BaSrSb2O4Cl2 (space group Amm2) by r2SCAN+D3(BJ)-ATM => formation energy -2.36 eV atom⁻¹
calcium indate (space group Fd-3m) by MS0 => formation energy -2.15 eV atom⁻¹